Simulation summary

## non-crystalline In-Zn oxide of metal composition In:Zn = 1:2, In atom (bonded to 6 O; 3.29 Å from the defect) at an O vacancy holding one H (charge +1; as H on metal; the missing O was bonded to 2 In and 2 Zn; nearest metals Zn at 1.9 Å, In at 2.0 Å, Zn at 2.3 Å, In at 2.4 Å and Zn at 3.3 Å)
r²SCAN results
remark: not checked against measurements; a learned potential made the glass; without the cell's charged background, about 0.2 eV higher per unit of positive charge; with the core hole its sign may differ
ΔE$_{B}$(In 1s, initial state) with respect to the pristine-film In average: -0.11 eV
In 1s binding energy shift in the initial-state approximation, relative to the same atom without the defect: -0.07 eV

## In-Ga-Zn oxide (amorphous, 3:1:2 metal atomic ratio), In atom (bonded to 6 O; to 7 O without the defect; 2.93 Å from the defect) at interstitial H (charge +1; as a hydroxyl; nearest metals Ga at 2.3 Å, In at 2.7 Å, In at 2.7 Å, In at 2.9 Å and In at 2.9 Å)
r²SCAN results
remark: not checked against measurements; a learned potential made the glass; includes a lasting rearrangement of the glass; without the cell's charged background, about 0.2 eV higher per unit of positive charge; with the core hole its sign may differ
ΔE$_{B}$(In 1s, initial state) with respect to the pristine-film In average: -0.08 eV
In 1s binding energy shift in the initial-state approximation, relative to the same atom without the defect: -0.20 eV

## In-Ga-Zn oxide (amorphous, 4:1:1 metal atomic ratio), In atom (with a share of the trapped electrons; neighbours O at 2.13, 2.19, 2.21 and 2.24 Å; nearest metal In at 2.87 Å; 4.19 Å from the defect) at interstitial H (charge -1; as a hydroxyl; nearest metals In at 2.5 Å, In at 2.5 Å, Zn at 2.5 Å, In at 2.8 Å and In at 3.0 Å)
r²SCAN results
remark: not checked against measurements; a learned potential made the glass; metals trap two of the electrons, and in HSE06 such forms are almost never as stable as charge +1; includes a lasting rearrangement of the glass; without the cell's charged background, about 0.2 eV higher per unit of positive charge; with the core hole its sign may differ
ΔE$_{B}$(In 1s, initial state) with respect to the pristine-film In average: 0.57 eV
In 1s binding energy shift in the initial-state approximation, relative to the same atom without the defect: 0.51 eV

## In-Ga-Zn oxide (amorphous, 10:1:1 metal atomic ratio), In atom (bonded to 5 O; 3.59 Å from the defect) at an O vacancy (charge +2; the missing O was bonded to 2 In and 1 Ga; nearest metals Ga at 1.3 Å, In at 2.4 Å, In at 2.5 Å, Zn at 2.9 Å and In at 3.3 Å)
r²SCAN results
remark: not checked against measurements; a learned potential made the glass; includes a lasting rearrangement of the glass; without the cell's charged background, about 0.2 eV higher per unit of positive charge; with the core hole its sign may differ
ΔE$_{B}$(In 1s, initial state) with respect to the pristine-film In average: 0.17 eV
In 1s binding energy shift in the initial-state approximation, relative to the same atom without the defect: 0.00 eV

## In-Ga-Zn oxide (amorphous, 4:2:3 metal atomic ratio), In atom (bonded to 5 O; 3.46 Å from the defect) at an O vacancy (charge 0; the missing O was bonded to 2 In and 1 Zn; nearest metals In at 1.8 Å, Zn at 2.0 Å, In at 2.1 Å, In at 3.5 Å and Ga at 3.5 Å)
r²SCAN results
remark: not checked against measurements; a learned potential made the glass; with the core hole its sign may differ
ΔE$_{B}$(In 1s, initial state) with respect to the pristine-film In average: 0.59 eV
In 1s binding energy shift in the initial-state approximation, relative to the same atom without the defect: 0.04 eV

## non-crystalline In-Zn oxide of metal composition In:Zn = 2:1, In atom (bonded to 5 O; 3.70 Å from the defect) at interstitial H (charge -1; as H on metal; nearest metals In at 1.8 Å, In at 2.0 Å, Zn at 2.9 Å, Zn at 3.1 Å and In at 3.4 Å)
r²SCAN results
remark: not checked against measurements; a learned potential made the glass; usually not the lowest form at this charge; without the cell's charged background, about 0.2 eV higher per unit of positive charge; with the core hole its sign may differ
ΔE$_{B}$(In 1s, initial state) with respect to the pristine-film In average: 0.15 eV
In 1s binding energy shift in the initial-state approximation, relative to the same atom without the defect: -0.02 eV

## In-Ga-Zn oxide (amorphous, 2:1:2 metal atomic ratio), In atom (bonded to 5 O; 3.91 Å from the defect) at an O vacancy holding two H (charge +2; as one H on metal and a hydroxyl; the missing O was bonded to 2 In and 1 Zn; nearest metals In at 1.8 Å, Zn at 2.5 Å, Zn at 2.7 Å, In at 2.8 Å and Zn at 3.2 Å)
r²SCAN results
remark: not checked against measurements; a learned potential made the glass; the structure isn't a minimum in HSE06; includes a lasting rearrangement of the glass; without the cell's charged background, about 0.2 eV higher per unit of positive charge; with the core hole its sign may differ
ΔE$_{B}$(In 1s, initial state) with respect to the pristine-film In average: 0.38 eV
In 1s binding energy shift in the initial-state approximation, relative to the same atom without the defect: 0.23 eV

## non-crystalline In-Zn oxide of metal composition In:Zn = 5:1, In atom (bonded to 5 O; 2.69 Å from the defect) at an O vacancy holding two H (charge +2; as one H on metal and a hydroxyl; the missing O was bonded to 3 In; nearest metals In at 1.9 Å, In at 2.2 Å, In at 2.7 Å, In at 3.1 Å and In at 3.3 Å)
r²SCAN results
remark: not checked against measurements; a learned potential made the glass; without the cell's charged background, about 0.2 eV higher per unit of positive charge; with the core hole its sign may differ
ΔE$_{B}$(In 1s, initial state) with respect to the pristine-film In average: 0.14 eV
In 1s binding energy shift in the initial-state approximation, relative to the same atom without the defect: 0.20 eV

## In-Ga-Zn oxide (amorphous, 2:1:3 metal atomic ratio), In atom (bonded to 6 O; 3.62 Å from the defect) at interstitial H (charge -1; as a hydroxyl; nearest metals In at 2.3 Å, In at 2.5 Å, Zn at 2.5 Å, Zn at 2.6 Å and Zn at 2.7 Å)
r²SCAN results
remark: not checked against measurements; a learned potential made the glass; metals trap two of the electrons, and in HSE06 such forms are almost never as stable as charge +1; without the cell's charged background, about 0.2 eV higher per unit of positive charge; with the core hole its sign may differ
ΔE$_{B}$(In 1s, initial state) with respect to the pristine-film In average: -0.17 eV
In 1s binding energy shift in the initial-state approximation, relative to the same atom without the defect: 0.20 eV

## non-crystalline In-Ga oxide of metal composition In:Ga = 1:1, In atom (bonded to 6 O; 3.79 Å from the defect) at an O vacancy with one H 3.2 Å away (charge -1; as H on metal; the missing O was bonded to 1 In and 2 Ga; the metals nearest to the vacant site are In at 1.7 Å, Ga at 1.7 Å, Ga at 2.2 Å, Ga at 2.6 Å and Ga at 3.5 Å)
r²SCAN results
remark: not checked against measurements; a learned potential made the glass; metals trap two of the electrons, and in HSE06 such forms are almost never as stable as charge +1; includes a lasting rearrangement of the glass; without the cell's charged background, about 0.2 eV higher per unit of positive charge; with the core hole its sign may differ
ΔE$_{B}$(In 1s, initial state) with respect to the pristine-film In average: -0.52 eV
In 1s binding energy shift in the initial-state approximation, relative to the same atom without the defect: 0.08 eV

## non-crystalline In-Zn oxide of metal composition In:Zn = 1:1, In atom (bonded to 5 O; 2.62 Å from the defect) at an O vacancy (charge 0; the missing O was bonded to 2 In and 2 Zn; nearest metals In at 1.4 Å, Zn at 1.7 Å, In at 2.6 Å, Zn at 2.7 Å and Zn at 3.0 Å)
r²SCAN results
remark: not checked against measurements; a learned potential made the glass; it may ionize in a larger cell; with the core hole its sign may differ
ΔE$_{B}$(In 1s, initial state) with respect to the pristine-film In average: 0.43 eV
In 1s binding energy shift in the initial-state approximation, relative to the same atom without the defect: 0.43 eV

## non-crystalline In-Zn oxide of metal composition In:Zn = 1:5, In atom (bonded to 5 O; to 6 O without the defect; 3.99 Å from the defect) at an O vacancy holding one H (charge +1; as H on metal; the missing O was bonded to 4 Zn; nearest metals Zn at 1.9 Å, Zn at 1.9 Å, Zn at 2.1 Å, Zn at 2.6 Å and Zn at 3.2 Å)
r²SCAN results
remark: not checked against measurements; a learned potential made the glass; without the cell's charged background, about 0.2 eV higher per unit of positive charge; with the core hole its sign may differ
ΔE$_{B}$(In 1s, initial state) with respect to the pristine-film In average: 0.31 eV
In 1s binding energy shift in the initial-state approximation, relative to the same atom without the defect: 0.08 eV